At the r2SCAN level, Pt₁₂MgY₃ (P4/mmm) shows a perceptual lightness L* of 80, a CIE 1976 a* coordinate of -4, a CIELAB yellow-blue coordinate b* of -8 and a chroma in the CIE L*a*b* colour space of 9.

According to r2SCAN, ScRh6Ir (P4/mmm) has a perceptual lightness L* of 90, a CIE 1976 a* coordinate of 0.00, a CIELAB yellow-blue coordinate b* of 5 and a chroma in the CIE L*a*b* colour space of 5.

At the r2SCAN+rVV10 level, SnHfCuS₃ (Pmma) shows a perceptual lightness L* of 62, a CIE 1976 a* coordinate of 4, a CIELAB yellow-blue coordinate b* of -9 and a chroma in the CIE L*a*b* colour space of 10.

According to r2SCAN, Au2InGa2 (P21/m) has a perceptual lightness L* of 89, a CIE 1976 a* coordinate of -1, a CIELAB yellow-blue coordinate b* of 0.00 and a chroma in the CIE L*a*b* colour space of 1.

According to r2SCAN, In₈Au₃Ba₃ (Immm) has a perceptual lightness L* of 83, a CIE 1976 a* coordinate of -2, a CIELAB yellow-blue coordinate b* of 0.00 and a chroma in the CIE L*a*b* colour space of 2.

According to r2SCAN, InAuHf₄C₂ (P6̄m2) has a perceptual lightness L* of 74, a CIE 1976 a* coordinate of -2, a CIELAB yellow-blue coordinate b* of 7 and a chroma in the CIE L*a*b* colour space of 7.

At the r2SCAN level, Hf2Ni6Ge (P-3m1) shows a perceptual lightness L* of 82, a CIE 1976 a* coordinate of -2, a CIELAB yellow-blue coordinate b* of 5 and a chroma in the CIE L*a*b* colour space of 5.

According to r2SCAN, ZnTi₄Hf (P4/mmm) has a perceptual lightness L* of 78, a CIE 1976 a* coordinate of 4, a CIELAB yellow-blue coordinate b* of 5 and a chroma in the CIE L*a*b* colour space of 6.

At the r2SCAN level, Zn₆ZrSc (Amm2) shows a perceptual lightness L* of 78, a CIE 1976 a* coordinate of 1, a CIELAB yellow-blue coordinate b* of 4 and a chroma in the CIE L*a*b* colour space of 4.

At the r2SCAN level, Sc2PtGa (P21/m) shows a perceptual lightness L* of 76, a CIE 1976 a* coordinate of 3, a CIELAB yellow-blue coordinate b* of 8 and a chroma in the CIE L*a*b* colour space of 9.

According to r2SCAN, V₂GeN (P6₃/mmc) has a perceptual lightness L* of 76, a CIE 1976 a* coordinate of 4, a CIELAB yellow-blue coordinate b* of 4 and a chroma in the CIE L*a*b* colour space of 6.

According to r2SCAN, CuNi₄Y₂Sb₃ (P4̄m2) has a perceptual lightness L* of 70, a CIE 1976 a* coordinate of 2, a CIELAB yellow-blue coordinate b* of 2 and a chroma in the CIE L*a*b* colour space of 3.

At the r2SCAN level, Zn₅RuHf₆ (Cmmm) shows a perceptual lightness L* of 80, a CIE 1976 a* coordinate of 0.00, a CIELAB yellow-blue coordinate b* of 1 and a chroma in the CIE L*a*b* colour space of 1.

At the r2SCAN level, Sr2NiAgAs4 (Amm2) shows a perceptual lightness L* of 71, a CIE 1976 a* coordinate of 3, a CIELAB yellow-blue coordinate b* of 6 and a chroma in the CIE L*a*b* colour space of 7.

According to r2SCAN, ZnRu₂La₆ (C2/m) has a perceptual lightness L* of 81, a CIE 1976 a* coordinate of -1, a CIELAB yellow-blue coordinate b* of 1 and a chroma in the CIE L*a*b* colour space of 2.

At the r2SCAN level, Cu₄Mg₃Ge₄ (Immm) shows a perceptual lightness L* of 76, a CIE 1976 a* coordinate of 3, a CIELAB yellow-blue coordinate b* of -2 and a chroma in the CIE L*a*b* colour space of 3.

According to r2SCAN, RuHf₆Sb₂ (P6̄2m) has a perceptual lightness L* of 77, a CIE 1976 a* coordinate of -1, a CIELAB yellow-blue coordinate b* of 3 and a chroma in the CIE L*a*b* colour space of 3.

According to r2SCAN, In₂Pt₂Ba (I4/mmm) has a perceptual lightness L* of 81, a CIE 1976 a* coordinate of 3, a CIELAB yellow-blue coordinate b* of 19 and a chroma in the CIE L*a*b* colour space of 19.

According to r2SCAN, NiAs-type manganese arsenide has a perceptual lightness L* of 78, a CIE 1976 a* coordinate of 2, a CIELAB yellow-blue coordinate b* of 11 and a chroma in the CIE L*a*b* colour space of 11.

According to r2SCAN, copper germanium sulfide (Cu₂GeS₃) (Imm2) has a perceptual lightness L* of 59, a CIE 1976 a* coordinate of 3, a CIELAB yellow-blue coordinate b* of -1 and a chroma in the CIE L*a*b* colour space of 3.

At the r2SCAN level, CuCoSc (Imma) shows a perceptual lightness L* of 81, a CIE 1976 a* coordinate of -2, a CIELAB yellow-blue coordinate b* of 4 and a chroma in the CIE L*a*b* colour space of 4.

According to r2SCAN+rVV10, La2AsS (P4/mmm) has a perceptual lightness L* of 55, a CIE 1976 a* coordinate of -5, a CIELAB yellow-blue coordinate b* of -4 and a chroma in the CIE L*a*b* colour space of 6.

According to r2SCAN, Ga₃Pt₂Ca₂Ge (Cm) has a perceptual lightness L* of 76, a CIE 1976 a* coordinate of 2, a CIELAB yellow-blue coordinate b* of 1 and a chroma in the CIE L*a*b* colour space of 2.

At the r2SCAN level, BaIn4Ge2 (P42/mnm) shows a perceptual lightness L* of 89, a CIE 1976 a* coordinate of 0.00, a CIELAB yellow-blue coordinate b* of 1 and a chroma in the CIE L*a*b* colour space of 1.